Calculated properties

Q: What does r2SCAN meta-GGA give for RuAl (CsCl-type) Σ7(321)[1̄11] STGB with Ru substituted for Al (solute coverage of 1.0 nm⁻²)?
A: The minimum Ru–Ru separation is 2.40 Å, the shortest ruthenium-aluminum distance is 2.74 Å, the Ru solute Bader net charge is -0.26 e and the additional expansion perpendicular to the boundary plane vs. the clean boundary is 0.03 Å.

Task: estimate the r2SCAN meta-GGA result for the [11̄00] symmetric tilt grain boundary with boundary plane (336̄7) in hcp Ru.
Answer: minimum Ru–Ru separation 2.30 Å

Q: What does r2SCAN meta-GGA give for Ru solute at the Σ9 (221)[11̄0] STGB in fcc Cu (substitutional at Cu site, 5.21 solute atoms/nm²) (remark: the solute's site lies off the boundary plane)?
A: The minimum Ru–Ru separation is 2.53 Å, the shortest ruthenium-copper distance is 2.58 Å, the Ru solute Bader net charge is -0.16 e and the additional expansion perpendicular to the boundary plane vs. the clean boundary is 0.12 Å.